First-principles data

[GGA-PBEsol] AuAg4, film, in (10-11) orientation,, about 10 Å thick ({733} on the underlying cubic axes): electronic density of states near the Fermi level (within about 0.2 eV) = 0.259 states/eV per atom